Calculated properties

Task: estimate the r2SCAN result for Ca1 Co4 Cu3 O12 (Im3̄, cubic).
Answer: elongation of the equilibrium morphology 1, particle flatness (Wulff model) 1, area-weighted mean surface energy from the Wulff construction 1.229 J/m^2 and formation energy at a particle size of 5 nm -1.179 eV atom⁻¹

Task: estimate the r2SCAN result for Cl3 Cu1 K2 (Pnma, orthorhombic).
Answer: shear modulus μ 12 GPa and Young's modulus 30 GPa

Task: estimate the r2SCAN+rVV10 result for La2 Mg1 Ni1 O6 (R3̄, rhombohedral).
Answer: bulk modulus K 174 GPa

Task: estimate the BEEF-vdW, on RPBE's structures result for the (001) Au2 In1 Mg7 surface (I4/mmm, tetragonal).
Answer: Cl adsorption energy (BEEF-vdW) -2.37 eV

Task: estimate the r2SCAN result for Fe5 Ga3 Sn2 (Cmcm, orthorhombic).
Answer: bulk modulus K 96 GPa

Task: estimate the r2SCAN+rVV10 result for ordered CaTe₀.₅S₀.₅ (I4̄2d, tetragonal).
Answer: ρ_calc 3.19 g/cm^3, energy relative to competing phases 298 meV per atom and cohesive energy per atom 4.41 eV atom⁻¹

Task: estimate the r2SCAN result for Al2 Cu2 Se1 Te3 (C2, monoclinic).
Answer: E_form -0.49 eV atom⁻¹

Q: What does r2SCAN+rVV10 give for Cl6 K3 Sm1 (R3, rhombohedral)?
A: The mean atomic volume is 32.5 A^3/atom.

Q: What does r2SCAN give for N8 Sc3 Zn1 Zr5 (R3m, rhombohedral) (treated as non-magnetic)?
A: The ρ_calc is 6.25 g/cm^3, the cohesive energy per atom is 6.19 eV atom⁻¹ and the DOS(EF) is 0.333 per eV per atom.

Task: estimate the r2SCAN result for Zr2TaGe2 (P4/mbm).
Answer: mean atomic volume 18.4 A^3/atom

Task: estimate the r2SCAN result for Ga1 O2 Sn1 (R3̄m, rhombohedral).
Answer: ρ_calc 6.90 g/cm^3, energy relative to competing phases 131 meV per atom, cohesive energy per atom 4.47 eV atom⁻¹ and DOS(EF) 0.10 per eV per atom

Q: What does r2SCAN give for skutterudite NiSb₃?
A: The bulk modulus K is 80 GPa.

Task: estimate the r2SCAN+rVV10 result for Cr1 Cu2 S4 (P4̄2m, tetragonal).
Answer: ρ_calc 3.67 g/cm^3, energy relative to competing phases 153 meV per atom and cohesive energy per atom 3.90 eV atom⁻¹

Task: estimate the r2SCAN result for the (211) Ca15 Ge16 Mg1 N32 surface (I4̄, tetragonal) (remark: may be polar).
Answer: surface energy 1.88 J/m^2

Q: What does r2SCAN give for TiTaSbO6 (P-1)?
A: The electron polaron level below the CBM is 1.19 eV, the electron self-trapping energy is 0.49 eV and the Ti-centered electron polaron level depth is 1.19 eV.

Q: What does r2SCAN+D4 give for the (010) surface of Y3C (Immm)?
A: The surface energy is 0.93 J/m^2.

Task: estimate the r2SCAN result for a neutral O vacancy in ferroelectric orthorhombic HfO₂ (O-rich growth conditions).
Answer: formation energy E_f 6.58 eV

Task: estimate the the study of doping limits (r2SCAN, against HSE06's band edges) result for Cu1 Ge1 P1 S1 (R3m, rhombohedral).
Answer: depth of the n-type pinning level below the bottom of the conduction band -0.282 eV and p-type doping limit above the VBM -0.67 eV

Task: estimate the r2SCAN result for the (110) Ni4 Sn2 Sr1 surface (I4/mcm, tetragonal) (treated as non-magnetic).
Answer: E_vac − EF 2.33 eV

Q: What does r2SCAN give for the (011̄2) B36 Sc8 Ti9 W1 surface (R3̄m, rhombohedral)?
A: The surface energy is 2.88 J/m^2.

Q: What does G₀W₀@r2SCAN, with the vacuum from r2SCAN give for the (001) Ba1 N2 Ti1 surface (P4/nmm, tetragonal)?
A: The electron affinity χ at the G_0W_0 level is 0.51 eV.

Q: What does HSE06 with spin-orbit coupling where it matters, at 300 K give for In7GaO12 (C2/c)?
A: The density of states effective mass for electrons mde with the HSE06 hybrid functional is 0.23 m₀.

Task: estimate the r2SCAN result for the (311) Ca1 Hf1 Ir2 surface (Fm3̄m, cubic).
Answer: surface energy 1.67 J/m^2

Q: What does r2SCAN, of the electrons alone, at long wavelengths give for Ga4 O8 Ti1 (C2/m, monoclinic)?
A: The birefringence magnitude is 0.154 and the index of refraction (n) is 2.026.

Task: estimate the r2SCAN result for O4 P1 Rb1 Zn1 (P2₁, monoclinic).
Answer: mean atomic volume 15.3 A^3/atom

Q: What does r2SCAN+rVV10 give for F2 O5 S2 (P4̄2₁c, tetragonal)?
A: The magnetization M is 0.00 Bohr magnetons per atom.

Q: What does PBEsol give for O1 Ta1 (Pm3̄m, cubic)?
A: The bulk modulus K is 284 GPa.

Q: What does r2SCAN+rVV10 give for the (100) Br5 Cs3 Pd1 surface (P4/mbm, tetragonal)?
A: The CO adsorption energy with the functional used in this calculation is -0.264 eV and the CO bond length after adsorption is 1.134 angstrom.

Task: estimate the HSE06 result for Br2 F2 Pb1 Sr1 (P4mm, tetragonal).
Answer: mean atomic volume 22.6 A^3/atom

Task: estimate the r2SCAN result for Ge3 Mn1 V12 (Pmmm, orthorhombic).
Answer: bulk modulus K 179 GPa

Q: What does r2SCAN+rVV10 give for S2 Sc4 Se1 (R3̄m, rhombohedral)?
A: The elongation of the equilibrium morphology is 1.12, the particle flatness (Wulff model) is 1, the dominant facet family's share of the equilibrium crystal shape (ECS) area is 94 %, the area-weighted mean surface energy from the Wulff construction is 0.897 J/m^2, the formation energy at a particle size of 5 nm is -1.597 eV atom⁻¹ and the sphericity Ψ of the equilibrium particle shape is 0.81.

Q: What does r2SCAN give for the (0001) surface of GaSiTe (P-3m1)?
A: The surface energy is 0.01 J/m^2.